| compound | symmetry | case | theory | unrelaxed formation energy [eV] | change of net moment [μB] |
|---|---|---|---|---|---|
| chalcopyrite CuAlS₂ | - | neutral V_S defect, S-rich | r2SCAN | 4.70 | 0.0 |
| Sc3NiSi3 | C2/m | neutral Ni vacancy, Ni-rich | r2SCAN | 2.23 | 0.0 |